Calculated properties

Cu2CdSnSeS3 (Cm) by BSE on r2SCAN → sulfur K-edge XANES linear dichroic signal 0.27 Mb, energy of the first S K-edge peak below the conduction band minimum (BSE) -0.3 eV
spinel MgRh₂O₄ (Fd3̄m) by HSE06, with r2SCAN's spin-orbit correction → computed absorber energy bandgap (E_g) in the photodiode 3.11 eV
Zn₂SiS₄ (I4̄2m) by Boltzmann equation in r2SCAN → fraction of the phonon thermal conductivity carried by interband tunneling at room temperature (r2SCAN BTE) 0.74 %, lattice thermal conductivity anisotropy ratio κ_max/κ_min at room temperature (BTE, r2SCAN) 1.38, lowest principal lattice thermal conductivity at room temperature from the phonon Boltzmann equation with r2SCAN force constants 11.87 W/m·K, ⟨Γ/ω⟩ (phonon BTE, r2SCAN, 300 K) 1.56 %, Tr(κ_L)/3 (r2SCAN, T = 300 K) 13.4 W/m·K
TiGe₂O₆ (C2/c), temperature: 300 by HSE06 → κ_L along the highest-κ_L direction (BTE, HSE06, 300 K) 6.02 W/m·K, average isotopically pure lattice thermal conductivity at room temperature (BTE, HSE06) 4.39 W/m·K, proportion of heat-carrying phonon scattering due to 4-phonon interactions at room temperature (Peierls-Boltzmann equation, HSE06 hybrid functional) 24.5 %, phonon mean free path at 50% cumulative lattice thermal conductivity at room temperature (BTE, HSE06) 10.6 nm, a-axis lattice thermal conductivity at room temperature (BTE, HSE06) 3.56 W/m·K, κ_L along b at room temperature (BTE, HSE06) 3.66 W/m·K
Zr2Ge (I4/mcm), (211) surface by PBEsol → γ_surf 2.0 J/m2
LiNbO3-type magnesium metastannate by HSE06 → computed minimum direct band gap 4.26 eV, computed band gap in the presence of spin-orbit coupling 4.15 eV; vs observed: MgSnO3 (phase not stated): optical gap = 3.38 eV (film, direct allowed, spray-deposited from 1:1 Mg:Sn solution, annealed at 500 C, Tauc plot)
Sr₃PtZn₃ (C2/m) by r2SCAN → ratio of the two largest principal plasma energies (smaller/larger) 0.89, solar absorptance of a flat surface 38 %, visible light transmittance of a film 200 nm thick 0.00 %, −ε′/ε″ (555 nm) 0.44, R(555 nm) 52 %, reflectance difference between polarizations at 555 nm 14 points
MgInGaTe₄ (I4̄) by MPB, on r2SCAN+rVV10 with the gap of HSE06 → min. pitch of two adjacent waveguides operating at 1550 nm 1322 nm